DFT results

NaBiO₂ [P2/c, #13] | r2SCAN | E_f: -1.47 eV atom⁻¹
Cr₃CoRh₄ [I4/mmm, #139] | r2SCAN | E_f: -0.12 eV atom⁻¹
Rb₃PaPu₃S₈ [R3̄m, #166] | r2SCAN+rVV10 | E_f: -1.95 eV atom⁻¹
YbLu₂Po₄ [P2/m, #10] | r2SCAN+rVV10 | E_f: -1.28 eV atom⁻¹
C7H6ClN3 [P21/c] | r2SCAN+rVV10 | E_f: 0.02 eV atom⁻¹
LaN [Pmmn, #59] | r2SCAN | E_f: -1.52 eV atom⁻¹ [experimental value: LaN (NaCl type, Fm-3m): formation enthalpy = -72 kcal/mol]
Sc₄GeCSb [Cmcm, #63] | r2SCAN | E_f: -0.93 eV atom⁻¹
RbNa₂InBr₄ [P2/m, #10] | r2SCAN+rVV10 | E_f: -1.54 eV atom⁻¹
Sr₂IrZn₃Sn₄ [P4̄m2, #115] | r2SCAN | E_f: -0.37 eV atom⁻¹
Pt6CuAl [P4/mmm] | r2SCAN | E_f: -0.41 eV atom⁻¹
Sc₂AuZn₃ [Fmmm, #69] | r2SCAN | E_f: -0.54 eV atom⁻¹
Ag₂Au₃Zn₂ [Immm, #71] | r2SCAN | E_f: -0.10 eV atom⁻¹
Pd₅SnAs [P4/mmm, #123] | r2SCAN | E_f: -0.48 eV atom⁻¹
Pm3FeO6 [Cmc21] | r2SCAN+U | E_f: -3.29 eV atom⁻¹
CuRuO₄ [P2₁/c, #14] | r2SCAN+U | E_f: -0.89 eV atom⁻¹
Sr3Hf2VO9 [C2/m] | r2SCAN+U | E_f: -3.44 eV atom⁻¹
Au₂InAl₃ [P4̄m2, #115] | r2SCAN | E_f: -0.39 eV atom⁻¹
MnFeGa₂ [P4/mmm, #123] | r2SCAN | E_f: -0.18 eV atom⁻¹
RbFeNbS₃ [P2₁/m, #11] | r2SCAN | E_f: -1.17 eV atom⁻¹
RbK₅Cl₆ [C2/m, #12] | r2SCAN+rVV10 | E_f: -2.28 eV atom⁻¹
La₄RuAu [C2/c, #15] | r2SCAN | E_f: -0.46 eV atom⁻¹
Sr₂IrNbO₆ [P2₁/m, #11] | r2SCAN | E_f: -2.59 eV atom⁻¹
CaLaCuSe₃ [Pnma, #62] | r2SCAN+rVV10 | E_f: -1.78 eV atom⁻¹
Sr₂Ca₃Au₄ [P2₁/c, #14] | r2SCAN | E_f: -0.80 eV atom⁻¹
Cs₄PaO₅ [I4, #79] | r2SCAN+rVV10 | E_f: -2.29 eV atom⁻¹
ZrMo [Imma, #74] | r2SCAN | E_f: -0.01 eV atom⁻¹
C₉H₅Cl₃N₂O [P2₁/c, #14] | r2SCAN+rVV10 | E_f: -0.07 eV atom⁻¹
CaInGa [C2/m] | r2SCAN | E_f: -0.54 eV atom⁻¹
C₁₄H₁₀ClN₃S [P1̄, #2] | r2SCAN+rVV10 | E_f: 0.02 eV atom⁻¹
Mg2Pd3Ag [P-3m1] | r2SCAN | E_f: -0.54 eV atom⁻¹
Mn₂Pd₅Al [Pbam, #55] | r2SCAN | E_f: -0.64 eV atom⁻¹
Bi3PS3 [P21/m] | r2SCAN+rVV10 | E_f: -0.25 eV atom⁻¹